DFT results

Rb₃Nb₂Br₉ (P6₃/mmc); r2SCAN+rVV10; E above hull 0.0 meV per atom; cohesive energy Ec 3.60 eV atom⁻¹; density 4.39 g cm⁻³
MgCoP2O7 (C2); r2SCAN+U shifted to the HSE06 gap; direct absorption edge (α = 1 μm⁻¹) 5.05 eV; calculated optical absorption onset relative to Eg 0.03 eV; direct absorption edge (α = 10 μm⁻¹) 6.90 eV; 589 nm absorption coefficient due to k-conserving transitions 0.00 per μm; ideal PCE at 0.5 μm absorber thickness (direct transitions only) 0.0 %
Cr₂CoRu (Pmmm); r²SCAN; interband part of Im ε(ω) at a photon energy of 3 eV 23; interband part of Im ε(ω) at a photon energy of 5 eV 10
C₄H₆N₇NaO₂ (P2₁/c); r2SCAN+rVV10; C 2p electron count per atom (filled states) 2.4; occupied C 2p band centre relative to the VBM -5.66 eV; O 2p electron count per atom (filled states) 4.9; occupied O 2p band centre relative to the VBM -3.43 eV; N 2p electron count per atom (filled states) 3.3; occupied N 2p band centre relative to the VBM -3.84 eV
VCo₃Pt₁₂ (P4/mmm); r²SCAN; calculated SOC-corrected band gap 0.00 eV
Ba₆In₂N (Fm3̄m); r²SCAN; 5d-projected local density of states at the Fermi level per eV per barium atom 0.49; 5s-projected local density of states at the Fermi level per eV per indium atom 0.019; 5p-projected local density of states at the Fermi level per eV per indium atom 1.20; 2p-projected local density of states at the Fermi level per eV per nitrogen atom 0.055
Sr2PtZn3Ga4 (P-4m2); r²SCAN; CIE L* 83; CIE a* 3; b* (CIELAB color) 11; CIE 1976 a,b chroma 11
Sr2TaNbO6 (Fm-3m); r²SCAN; average QTAIM charge of Sr 1.63 e; average QTAIM charge of Ta 2.69 e; average QTAIM charge of Nb 2.39 e; average QTAIM charge of O -1.39 e
Y5Ge2B8 (P4/mbm); r²SCAN; elastic constant C11 315 GPa; elastic constant C12 66.9 GPa; elastic constant C13 49.9 GPa; elastic constant C33 204 GPa; elastic constant C44 93.0 GPa; elastic constant C66 114 GPa
MgRh₃ (Imm2); r²SCAN; CIE L* 87; CIE a* -1; b* (CIELAB color) 1; CIE 1976 a,b chroma 1
Sc3Pt2Ga3 (P-62m); r²SCAN; shear modulus 42.6 GPa; modulus of elasticity 113 GPa; transverse contraction ratio 0.33; density 8.38 g cm⁻³; bulk modulus of elasticity 108 GPa; universal anisotropy index (5G_V/GR + KV/KR − 6) 0.95
K₃Sn(HF₂)F₆ (C2/c); r²SCAN; average QTAIM charge of K 0.91 e; average QTAIM charge of Sn 2.82 e; average QTAIM charge of H 0.73 e; average QTAIM charge of F -0.79 e
Ba₂CuMgCr₂F₁₄ (C2/c); r2SCAN+U; shortest Cr–F bond length 1.89 Å; shortest Cu–F bond length 1.90 Å; shortest Mg–F bond length 2.06 Å; shortest Ba–F bond length 2.64 Å
Mg₈SnBi₂ (C2/m); r²SCAN; 400–700 nm absorption cross section per volume of a sphere in water in the small-particle limit 11 μm²/μm³; 700–1350 nm absorption cross section per volume of a sphere in water in the small-particle limit 4.0 μm²/μm³
ScNiGe2 (R-3m); r²SCAN; average QTAIM charge of Sc 1.53 e; average QTAIM charge of Ni -0.39 e; average QTAIM charge of Ge -0.57 e
Cu₃Fe₄(PO₄)₆ (P1̄); r2SCAN+U; Cu 3d electron count per atom (filled states) 9.2; occupied Cu 3d band centre relative to the VBM -3.33 eV; Fe 3d electron count per atom (filled states) 5.6; occupied Fe 3d band centre relative to the VBM -5.89 eV; P 3p electron count per atom (filled states) 1.0; occupied P 3p band centre relative to the VBM -5.41 eV
CaPt₅As (R3̄); r²SCAN; average Bader volume of Ca 12.2 Å3; average Bader volume of Pt 19.0 Å3; average Bader volume of As 14.6 Å3
BaNb₄O₆ (P4/mmm); r²SCAN; 5d-projected local density of states at the Fermi level per eV per barium atom 0.031; 4d-projected local density of states at the Fermi level per eV per niobium atom 0.48; 2p-projected local density of states at the Fermi level per eV per oxygen atom 0.044
Pd₈AuAs₂ (C2/m); r²SCAN; CIE L* 79; CIE a* 0.00; b* (CIELAB color) 3; CIE 1976 a,b chroma 3
K4NaPu3O8 (R-3m); r²SCAN; calculated band gap 0.0 eV
La₃Cu₂Zn₃ (Cmcm); r²SCAN; elastic constant C11 102 GPa; elastic constant C12 38.1 GPa; elastic constant C13 39.6 GPa; elastic constant C22 64.8 GPa; elastic constant C23 39.9 GPa; elastic constant C33 75.9 GPa
BaPuBr6 (R-3); r2SCAN+rVV10; atomic volume 37 Å³ per atom
Y3Mg3CuGaAl (P-6); r²SCAN; electric field gradient Vzz at Y -5.00 ×10²¹ V/m²; ηQ(Y) 0.87; electric field gradient Vzz at Mg 0.07 ×10²¹ V/m²; ηQ(Mg) 0.41; size of the Mg NMR quadrupolar coupling CQ 0.358 MHz; highest pure quadrupole resonance frequency of magnesium 0.104 MHz
Tl₂CaUSe₄ (P2/m); r2SCAN+rVV10; average Bader volume of Tl 31.1 Å3; average Bader volume of Ca 13.9 Å3; average Bader volume of U 21.1 Å3; average Bader volume of Se 34.3 Å3